| Crystal | Space group | System | Functional | Remark | Bond angle θ(O-H-Zr) [degrees] | H···O distance to the nearest acceptor that the O–H bond points toward [Å] | O···O distance to the nearest acceptor that the O–H bond points toward [Å] | Donor–hydrogen–acceptor angle for O–H and the nearest acceptor it faces (O) [degrees] |
|---|---|---|---|---|---|---|---|---|
| HfZrO4 | Pc | Si on Hf's site next to interstitial H, polar orthorhombic phase, Hf and Zr in alternate (001) planes, charge +1, C1 symmetry, atom: the defect's H, with 1 O and 1 Zr as neighbours | DFT (r2SCAN) | the structure may be metastable in r2SCAN | 136 | 1.89 | 2.71 | 140 |